Formula; Symmetry; System; Theory; Remark; Result
porous OSG (SiCOH) network of composition Si27C18O45H54 with three Si atoms for every two methyl groups; -; reaction Si-O + HCl → Si-Cl + H-O of one molecule with one Si-O bond, at one 1.64 Å bond picked for a low transition state, with the attacked Si bonded to 3 O and 1 C, and the leaving O to 2 Si at an angle of 133° to the bond, at the transition state; r2SCAN+rVV10; "the glass is a bond-switching model; a higher saddle may lie on the way"; "Bader charge of the attacked Si 3.07 e; Bader charge of the leaving O -1.56 e; Bader charge of the molecule's Cl -0.75 e; Bader charge of the transferred H 0.68 e"
otherwise H-terminated Si(110); -; reaction Cl* + H* → HCl(g) (recombinative desorption) at two top atoms that surface each other across a trough (Ge-Cl and Ge-H), 1.25 nm² cell; r2SCAN+rVV10; -; zero-point correction to the reaction energy (to the separated products) -0.07 eV
bcc Mo Σ5 (310)[001] symmetrical tilt grain boundary with Cl impurity; -; one solute atom per 0.78 nm²; r2SCAN; not checked against measurements; free-surface segregation energy from a substitutional site in bulk Mo (negative if bound) (solute at its most stable site on either fracture surface) -6.57 eV
amorphous phase of InGaZnO4 (3 K/ps quench); -; In atom (bonded to 5 O at 2.06 to 2.26 Å) (the higher in coupling of 2 such), defect-free, quenched sample 1; HSE06 on r2SCAN geometries; "such values missed their lab check, which had only other elements; a learned potential made the glass"; quadrupole coupling C_Q of ¹¹⁵In 355 MHz
gamma′-Cu3Al; -; axes a < c < b; r2SCAN + Boltzmann transport with electron-phonon scattering; this method missed its lab check on Hall coefficients for a constant mean free path; "ordinary weak-field Hall coefficient at 295 K (negative if electron-like) (field along a) 1.77 ×10⁻¹⁰ m³/C; ordinary weak-field Hall coefficient at 295 K (negative if electron-like) (field along b) -0.046 ×10⁻¹⁰ m³/C; ordinary weak-field Hall coefficient at 295 K (negative if electron-like) (field along c) 0.202 ×10⁻¹⁰ m³/C; ordinary weak-field Hall coefficient at 295 K (negative if electron-like) (averaged over directions) 0.643 ×10⁻¹⁰ m³/C; phonon-limited Hall mobility at 295 K (from the means over directions) 14 cm²/(V s)"
dried a-SiO2 slab with a free OH coverage of 1.4 nm⁻² and strained Si exposed at the surface; -; "C atom (bonded to H and 2 C; C-C 1.37 to 1.44 Å) of intact adsorbed pyrrole, coverage 0.69 per nm²"; r2SCAN on r2SCAN+rVV10 geometries; "one small patch, and a learned potential made the glass; the surface is metastable, as it has a lower form; less sure, as electrons probably drifted into a level that the hole pulls down"; "Bader charge of C (with the core hole, counting its charge) -1.18 e; adsorbate's gain of Bader electrons with the core hole (which overstates the charge transfer) 0.15"
a-TiO2 (4.1 OH/nm²); -; "reaction O-H* + MoO2Cl2 → O-MoO2Cl* + HCl at a full inhibitor layer of bis(dimethylamino)dimethylsilane (bound by SiMe2(NMe2)2 + H* → SiC4H12N* + C2H7N; 2.0 per nm²), 1.46 nm² cell, gas at 10 Pa"; transition-state theory on r2SCAN+rVV10; "not checked against measurements; one patch of a glass that a learned potential made; with estimated vibrations"; "Arrhenius activation energy of the reaction from the adsorbed state (400 °C) 1.23 eV; log10 of the prefactor of the reaction from the adsorbed state in s⁻¹ (400 °C) 13.2; log10 of the rate constant of the reaction from the adsorbed state in s⁻¹ (400 °C) 4.0; log10 of the reverse rate constant in s⁻¹ (400 °C) 10.2; log10 of the reaction probability per collision (400 °C) -4.2"
hexagonal Ru; P6_3/mmc; free-standing wire, 1.15 nm across and running along [10-10],, 36 atoms per repeat, 300 K, current along the wire; PBEsol on rescaled r2SCAN geometries; "not checked against measurements; functionals differ widely on its moments"; "ballistic conductance (Fermi level shifted by -0.2 eV) 8.19 G₀; ballistic conductance (Fermi level shifted by -0.1 eV) 8.12 G₀; ballistic conductance (Fermi level shifted by +0.1 eV) 7.56 G₀; ballistic conductance (Fermi level shifted by +0.2 eV) 9.77 G₀"
5-layer stack of BN in Ab Bc Ca Ac Ba stacking; -; sites lettered from the bottom, anions in capitals; HSE06 on r2SCAN+rVV10 geometries; not checked against measurements; "valence band maximum relative to the vacuum above (at K) -6.506 eV; share of the valence band maximum on layer 1 from the bottom 100 %; share of the valence band maximum on layer 2 from the bottom 0.00 %; share of the valence band maximum on layer 3 from the bottom 0.00 %; share of the valence band maximum on layer 4 from the bottom 0.00 %; share of the valence band maximum on layer 5 from the bottom 0.00 %"
amorphous oxide with a metal composition of In:Ga:Zn = 3:1:1; -; "O atom (bonded to 3 In; 2.85 Å from the defect) at interstitial H (charge -1; as a hydroxyl; nearest metals In at 2.7 Å, In at 2.7 Å, In at 3.0 Å, In at 3.3 Å and In at 3.5 Å)"; LAK on r2SCAN geometries; "such values missed their lab check; a learned potential made the glass; it may ionize in a larger cell; metals trap two of the electrons, and in HSE06 such forms are almost never as stable as charge +1"; quadrupole coupling C_Q of ¹⁷O 5.01 MHz
Gd-substituted polar orthorhombic HfO2 with Gd on 6.25% of cation sites and 1.56% of the O sites vacant to compensate it; -; (111) film at +1% biaxial strain, one quasi-random Hf30Gd2O63 cell, single domain, axis 1 the long one and 3 along the polarization as counted from fluorite; r2SCAN; not checked against measurements; "elastic constant C44 86 GPa; elastic constant C55 69 GPa; elastic constant C66 111 GPa"
gas-phase dissociative electron attachment e⁻ + BMe(AsH3) → B(AsH3)⁻ (as loosely held pieces) + CH3; -; -; CCSD(T)//ωB97X-D3(BJ); "not checked against measurements; a ground state's spin is unsure"; thermochemical threshold energy at 0 K 2.91 eV